DFT results

HSE run on GaSc5N6 (P-6m2), -1.5% uniaxial strain along [0001] finished: computed lowest direct bandgap = 2.757 eV
PBE+D3(BJ) run on wurtzite InAs (P63mc, No. 186) (remark: doubtful) finished: polycrystalline shear modulus in the Voigt-Reuss-Hill approximation = 23.87 GPa, Hill Young's modulus E_H = 62.31 GPa, elastic tensor component C11 = 87.00 GPa, elastic tensor component C12 = 41.90 GPa, elastic tensor component C13 = 29.37 GPa, elastic tensor component C33 = 105.0 GPa [experimental value: InAs (F-43m): shear modulus = 28 GPa, Young's modulus = 76 GPa (polycrystal)]
r²SCAN+rVV10 run on PbSiS4 (P-4m2, No. 115) finished: CBM effective mass = 0.23 m₀
GGA-PBEsol run on Ga5AlN6 (P3m1) finished: computed band gap = 1.8 eV